rhombohedral C2 Ta1 Zr1 (R3̄m) was studied in DFT-r2SCAN, where its volume equals 12.0 Å³/atom. Within PET-OMat-S (machine-learned potential), orthorhombic ordered Hf₀.₅Ti₀.₅Si₂ (Amm2) (ε_biax = +1.5% in the (001) plane) is found to have a volume of 15.7 Å³/atom. orthorhombic Hf2 O8 V1 Zr1 (Cmmm) (ε_biax = -3.6% in the (001) plane) was studied in vdW-DF, where its total magnetic moment per atom equals 0.08 Bohr magnetons per atom. cubic Laves phase LaNi₂ (under biaxial strain of -4.5% in the (001) plane, other dimensions fixed) was studied in DFT-PBE, where its lowest optical phonon frequency at Γ (imaginary shown as negative) equals 112.1 1/cm. In the lab, Ni (Fm-3m) shows a saturation moment per atom of 0.6 μB (bulk value). Ni (Fm-3m) (spins ferromagnetic) was studied in DFT-PBEsol, where its total magnetic moment per atom equals 0.67 Bohr magnetons per atom. Within DFT-PBEsol, cubic Ba2 Mo1 O6 Zn1 (Fm3̄m) is found to have a volume of 13.1 Å³/atom. Within DFT-PBE, a sheet of ordered GeS₀.₅Se₀.₅ (remark: doubtful) is found to have an electron effective mass of 0.31 m_0. cubic perovskite KNiF3 (Pm-3m) (-1.5% biaxial strain in the (001) plane) was studied in DFT-HSE06, where its total magnetic moment per atom equals 0.00 Bohr magnetons per atom.